DFT results

## B2 CoSi, (001) biaxial strain, ε∥ = -2.25%, ε⊥ = 0
PET-OMat-S (machine-learned potential) results
total energy per atom referenced to zero strain: 14.40 meV/atom
mean biaxial stress (tension positive): -9.968 GPa

## CuAgZnSiSTe3 (P1), -0.8% biaxial strain in the (001) plane
HSE results
maximum first-shell bond length around silver: 2.766 Å
strain along the (001) plane normal: 0.953 %

## orthorhombic MoAu (Cmme)
vdW-DF3-opt1 results
mean atomic volume: 16.4 Å^3/atom

## NaCl-type MgSe, at a pressure of 1.5 GPa
GGA-PBEsol results
mean atomic volume: 19.8 Å^3/atom

## Ag2CuIn (Pmmm)
HSE results
ΔEf: -0.02 eV per atom

## ZrTeS4 (P2/m)
r²SCAN+rVV10 results
direction-averaged hole mass mh (harmonic mean): 0.215 m₀

## orthorhombic YCoAl2 (Cmcm), uniaxial strain ε = +1.5% along [100]
r²SCAN results
electronic DOS in a window of about ±0.2 eV centered on the Fermi energy: 0.728 states/eV per atom
total energy per atom referenced to zero strain: 1.589 meV/atom
tension-positive uniaxial stress: 1.843 GPa

## WIr2Ga (P4/mmm), on the lattice of TaIr2Ga
GGA-PBEsol results
electronic DOS in a window of about ±0.2 eV centered on the Fermi energy: 0.321 states/eV per atom
Fermi velocity averaged over the Fermi surface: 6.805 10⁵ m/s
intraband plasma frequency ωp (isotropic average): 5.623 eV
intraband plasma frequency ωp (E ∥ ab): 5.558 eV
ωp ∥ c: 5.749 eV
ρ0λ averaged over transport directions: 13.11 10⁻¹⁶ Ω m²

## rhombohedral MgPb3SnS5 (R3m)
GGA-PBEsol results
remark: without LO-TO splitting
highest Γ-point phonon frequency: 275 cm-1

## trigonal Li2ScO2F (P-3m1)
PET-OMAD-S (machine-learned potential) results
remark: without LO-TO splitting
highest Γ-point phonon frequency: 599 cm-1

## VCu2Al (Fm-3m)
r²SCAN+SOC results
electronic DOS in a window of about ±0.2 eV centered on the Fermi energy: 0.795 states/eV per atom
max. atomic spin moment ms: 1.676 Bohr magnetons
maximum magnitude of the site-projected orbital moment: 0.030 Bohr magnetons

## Al2Se2Te (I41md), at 2 GPa
HSE results
mean atomic volume: 26.9 Å^3/atom

## cubic NiPtAl2 (Fm-3m)
GGA-PBEsol results
bulk modulus K: 187 GPa

## FeCo2PdN (P4/mmm), +1.12% shear strain between [110] and [001]
r²SCAN results
mean nearest-neighbor separation: 2.052 Å
min. N–1NN distance: 1.884 Å
maximum first-shell bond length around nitrogen: 1.944 Å

## PbSi3CGe3 (Amm2), +1.5% biaxial strain in the (010) plane
r²SCAN results
mean atomic volume: 19.6 Å^3/atom

## MoS3 (Imma), -1% biaxial strain in the (001) plane
r²SCAN+SOC results
calculated electronic band gap: 0.00 eV